Simulation summary

Hf4 Pd1 Ru1 (space group No. 123) by DFT-PBE -> formation energy per atom -0.47 eV per atom
Ru7 Sb3 Ti6 (space group No. 156) by DFT (r2SCAN) -> formation energy per atom -0.70 eV per atom
titanium(III) oxide chloride (space group No. 59) by DFT (r2SCAN) -> formation energy per atom -2.63 eV per atom; vs observed: formation enthalpy = -180 kcal/mol (298 K)
Au2 Cl3 Cs4 Rb1 (space group No. 10) by r2SCAN+rVV10 -> formation energy per atom -1.50 eV per atom
chalcopyrite cadmium silicon diarsenide (space group No. 122) by hybrid DFT (HSE06) -> formation energy per atom -0.19 eV per atom; vs observed: formation enthalpy = -74.5 kJ/mol
LiMoCrAl5 (space group P4/mmm) by DFT (r2SCAN) -> formation energy per atom -0.20 eV per atom
hexagonal holmia by DFT (r2SCAN) -> formation energy per atom -3.90 eV per atom; vs observed: Ho2O3 (Ia-3): formation enthalpy = -1882.4 kJ/mol (298 K)
Ca1 Cd1 O6 Sn2 (space group No. 146) by hybrid DFT (HSE06) -> formation energy per atom -1.82 eV per atom